DFT results

compound & space group & method & remark & mixing energy relative to CaInSb and CaInAs in the R3m structure [meV/atom] \\
\hline
Ca$_{2}$In$_{2}$SbAs & Pm & SCAN & doubtful: it includes the strain energy of another functional's geometry & 11.55 \\